First-principles data

| Formula | Case | Method | Remark | log10 of the equilibrium site occupancy (fraction of sites) by the intact molecule at 250 °C, neglecting reactions |
|---|---|---|---|---|
| amorphous WO3 with 4.1 OH per nm² (a model of tungsten's native oxide) | bis(acetylacetonato)dioxomolybdenum adsorbed, 1.46 nm² cell, gas at 10 Pa | transition-state theory on rev-vdW-DF2//r²SCAN+rVV10 | not checked against measurements; one patch of a glass that a learned potential made | -3.7 |
| (3 NH$_2$ + 1 NH$_3$) per 4 top Al atoms on AlN(0001) | tricarbonyl(2,3-dimethylbutadiene)ruthenium adsorbed, 1.00 nm² slab cell, gas phase at 10 Pa | transition-state theory on r²SCAN+rVV10 | not checked against measurements; the polar slab has an unscreened field | -8.3 |